First-principles data

Formula & Space group & System & Theory & avg. NN distance rNN [Å] & Geometric slab thickness excluding atomic radii [Å] & Shortest interatomic distance d_min [Å] \\
\hline
V2Pd3 & Cmcm, orthorhombic & (100) surface, 13.5 Å slab & r2SCAN & 2.634 & 12.42 & 2.616 \\
Cs2CuAuCl6 & I4/mmm, tetragonal & (100) surface, 10.7 Å slab & HSE06 & 2.526 & 10.78 & 2.126 \\